Computed values

slab of GaN with Si₃N₄-covered polar faces, N atom (bonded to 3 Si at 1.79 to 1.82 Å; 2.3 Å from the defect's centre; 4.8 Å into the amorphous Si3N4 from the interface at the Ga face (0001) of GaN) at an N vacancy (charge +1; 3.7 Å into the amorphous Si3N4 from the interface at the Ga face (0001) of GaN) in a stack
functional: HSE06 ΔSCF
remark: atoms' shifts narrowly missed their lab check; one small model of the interface; includes a wider rearrangement of the stack; a lower structure may be missing
N 1s BE shift vs. the same atom without the defect: 0.58 eV

clean Ru(0001), N atom (bonded to 2 C and Hf, and to Ru of the surface; one of 3 alike) of intact adsorbed Hf(NEt2)4, adsorbate coverage of 0.63 per nm²
functional: RPBE ΔSCF on r²SCAN+rVV10 geometries
remark: not checked against measurements
core-level N 1s binding-energy shift (relative to N bonded to 2 C and Hf in gaseous Hf(NEt2)4, after adding the adsorbate-free surface's work function): 0.92 eV

beta-N₄Si₃, interstitial oxygen complexed with hafnium on the silicon site, charge 0, atom: N with 1 O at 1.49 Å, 2 Si at 1.76 Å and 1 Hf at 2.15 Å, 1.5 Å from the defect
functional: r²SCAN ΔSCF
remark: such values missed their lab check
N 1s BE shift referenced to the same crystallographic site in the pristine host: 1.95 eV
N 1s core-level shift with respect to the site-averaged pristine bulk value: 2.05 eV
N 1s initial-state CLS vs. the equivalent site in defect-free bulk: 2.07 eV
ΔEB(N 1s) due to final-state effects (vs. the same site in the pristine host): -0.12 eV

orthorhombic-phase Hf₀.₅Zr₀.₅O₂ with TiN(111) top and bottom electrodes and 5.6 O atoms added per nm², N atom (bonded to 6 Ti at 2.05 to 2.14 Å; 3.0 Å from the defect's centre; 1.1 Å into the electrode from the electrode's outer plane that the polarization points towards) at C on N's site (1.1 Å into the electrode from the electrode's outer plane that the polarization points towards) in a stack
functional: PBEsol ΔSCF on r²SCAN geometries
remark: atoms' shifts narrowly missed their lab check; one small model of the interface; the oxide has a head-to-head domain wall
N 1s BE shift vs. the same atom without the defect: -0.10 eV
initial-state contribution to the N 1s core-level shift relative to the same atom without the defect: -0.07 eV
N 1s chemical shift due to final-state effects, relative to the same atom in the defect-free system: -0.03 eV

alpha-GaN, interstitial beryllium complexed with beryllium on the gallium site, charge +1, atom: N with 2 Be at 1.77 to 1.85 Å and 3 Ga at 2.01 to 2.05 Å, 1.8 Å from the defect
functional: HSE06 ΔSCF on r²SCAN geometries
remark: such values missed their lab check
N 1s core-level binding energy shift from the defect-free crystal: 0.77 eV

SiO₂ film on Si₃N₄, N atom (bonded to 3 Si at 1.73 to 1.85 Å; 2.6 Å from the defect's centre; 1.1 Å into the amorphous Si3N4 from the interface) at an O vacancy (charge 0; 0.4 Å into the amorphous SiO2 from the interface) in a stack
functional: PBEsol ΔSCF on HSE06 geometries
remark: atoms' shifts narrowly missed their lab check; one small model of the interface
N 1s BE shift vs. the same atom without the defect: -0.05 eV
initial-state contribution to the N 1s core-level shift relative to the same atom without the defect: 0.19 eV
N 1s chemical shift due to final-state effects, relative to the same atom in the defect-free system: -0.24 eV

silanol-terminated SiO₂ (α-cristobalite, (101) face) with 4.9 single ≡Si–OH sites per nm², N atom (in C4H12N2P; bonded to 2 C and P; one of 2 alike) of the adsorbed product of the step O-H* + P(NMe2)3 → O-P(NMe2)2* + HNMe2, adsorbate coverage of 0.61 per nm²
functional: PBEsol ΔSCF on r²SCAN+rVV10 geometries
remark: not checked against measurements; the product may have lower forms
core-level N 1s binding-energy shift (relative to N bonded to 2 C and P in gaseous P(NMe2)3): 0.72 eV

OH-terminated m-ZrO₂(1̄11) (4.5 bridging OH nm⁻²), N atom (in C7H11NZr; bonded to 2 C and Zr, and to Zr of the surface) of the adsorbed product of the step O-H* + O-Zr(C5H5)(NMe2)2* → (O)2Zr(C5H5)(NMe2)* + HNMe2 (earlier: ZrCp(NMe2)3 binds at O-H and loses NMe2 as HNMe2), adsorbate coverage of 0.75 per nm²
functional: r²SCAN ΔSCF on r²SCAN+rVV10 geometries
remark: not checked against measurements; the product may have lower forms
ΔEB(N 1s) referenced to the mean of 3 N atoms bonded to 2 C and Zr in gas-phase CpZr(NMe2)3: -0.24 eV
initial-state part of the N 1s shift (relative to N bonded to 2 C and Zr in gaseous ZrCp(NMe2)3, a mean over 3 such atoms): 0.78 eV
final-state (screening) part of the N 1s shift (relative to N bonded to 2 C and Zr in gaseous ZrCp(NMe2)3, a mean over 3 such atoms): -1.02 eV

hydroxylated α-Al₂O₃(0001) surface with 15.3 bridging OH groups per nm², N atom (in a molecule with no bond to the surface; bonded to H and 2 Si; donating an H bond to O) of intact adsorbed SiMe3(NHSiMe3), adsorbate coverage of 0.73 per nm²
functional: r²SCAN ΔSCF on r²SCAN+rVV10 geometries
remark: not checked against measurements
N 1s core-level binding energy shift relative to N bonded to H and 2 Si in SiMe3(NHSiMe3) vapor: -1.13 eV
initial-state part of the N 1s shift (relative to N bonded to H and 2 Si in gaseous SiMe3(NHSiMe3)): -0.23 eV
final-state (screening) part of the N 1s shift (relative to N bonded to H and 2 Si in gaseous SiMe3(NHSiMe3)): -0.90 eV

OH-terminated m-HfO₂(1̄11) (terminal OH: 2.3 nm⁻², bridging OH: 2.3 nm⁻²), N atom (bonded to 2 C and Mo, and to Hf of the surface; one of 2 alike) of intact adsorbed Mo(NtBu)2(NMe2)2, adsorbate coverage of 0.57 per nm²
functional: PBEsol ΔSCF on r²SCAN+rVV10 geometries
remark: not checked against measurements
shift in N 1s binding energy relative to N bonded to 2 C and Mo in the gas-phase Mo(NtBu)2(NMe2)2 molecule: -0.27 eV

TiN(100) (clean surface), N atom (bonded to 2 C and Zr, and to Ti of the surface; N-C 1.46 Å, N-Zr 2.20 Å, N-surface Ti 2.27 Å) of intact adsorbed ZrCp(NMe2)3, adsorbate coverage of 0.86 per nm²
functional: PBEsol ΔSCF on r²SCAN+rVV10 geometries
remark: not checked against measurements
core-level N 1s binding-energy shift (relative to N bonded to 2 C and Zr in gaseous ZrCp(NMe2)3, a mean over 3 such atoms, after adding the adsorbate-free surface's work function): -0.73 eV

amorphous HfO₂ sandwiched between TaN(001) electrodes with 4.8 additional O atoms/nm², N atom (bonded to 5 Ta at 2.11 to 2.28 Å; 2.5 Å from the defect's centre; in the electrode's outer plane) at interstitial O (1.9 Å into the amorphous HfO2 from the electrode's outer plane) in a stack
functional: r²SCAN ΔSCF
remark: atoms' shifts narrowly missed their lab check; one small model of the interface; the stack has a lower, rebuilt form; includes a wider rearrangement of the stack
N 1s BE shift vs. the same atom without the defect: -0.35 eV

clean Ir(111), N atom (bonded to O and Co) of intact adsorbed Co(CO)3(NO), adsorbate coverage of 0.98 per nm²
functional: PBEsol ΔSCF on r²SCAN+rVV10 geometries
remark: not checked against measurements; at best metastable, as a reacted form is lower
N 1s BE shift (adsorbate-free surface WF added, ref. N bound to O and Co in Co(CO)₃(NO) gas): -2.43 eV

Ge(100)-p(2×2) (clean, buckled dimers), N atom (bonded to 2 C and Sn; one of 2 alike) of intact adsorbed Sn(NMe2)4, adsorbate coverage of 0.78 per nm²
functional: PBEsol ΔSCF on r²SCAN+rVV10 geometries
remark: not checked against measurements; at best metastable, as a reacted form is lower; less sure, as electrons probably drifted into a level that the hole pulls down
N 1s core-level shift relative to N bonded to 2 C and Sn in gas-phase Sn(NMe2)4: -0.22 eV

SiO2 on the polar faces of Al0.25Ga0.75N, N atom (bonded to 1 Si at 1.78 Å, 1 Al at 1.99 Å and 2 Ga at 2.01 to 2.02 Å; bonded to the added Si; 1.3 Å into the Al0.25Ga0.75N from the interface at the metal face (0001) of Al0.25Ga0.75N) at a Ga dangling bond (backed by three N) with Si in place of the Ga (charge +1; spin moment 1 μB; 0.8 Å into the Al0.25Ga0.75N from the interface at the metal face (0001) of Al0.25Ga0.75N) in a stack
functional: r²SCAN ΔSCF on HSE06 geometries
remark: atoms' shifts narrowly missed their lab check; one small model of the interface; the mean of any spin-split line
N 1s core-level shift relative to the mean binding energy inside defect-free Al₀.₂₅Ga₀.₇₅N: 0.97 eV

clean Al(111), N atom (bonded to 2 C, and to Al of the surface; one of 2 alike) of intact adsorbed Sn(NMe2)4, adsorbate coverage of 0.91 per nm²
functional: RPBE ΔSCF on r²SCAN+rVV10 geometries
remark: not checked against measurements; partly dissociated, with a bond stretched by over 18%; at best metastable, as a reacted form is lower
Fermi-referenced nitrogen 1s binding energy plus the adsorbate-free surface's work function, minus the 1s binding energy of nitrogen bonded to 2 C and Sn in gaseous Sn(NMe2)4: -1.36 eV

slab of Al₀.₂₅Ga₀.₇₅N with Si₃N₄-covered polar faces, N atom (bonded to 4 Ga at 1.93 to 1.97 Å; 2.3 Å from the defect's centre; 3.8 Å into the Al0.25Ga0.75N from the interface at the metal face (0001) of Al0.25Ga0.75N) at interstitial H (charge -1; 5.1 Å into the Al0.25Ga0.75N from the interface at the metal face (0001) of Al0.25Ga0.75N) in a stack
functional: r²SCAN ΔSCF on HSE06 geometries
remark: atoms' shifts narrowly missed their lab check; one small model of the interface
N 1s core-level shift relative to the mean binding energy inside defect-free Al₀.₂₅Ga₀.₇₅N: -0.54 eV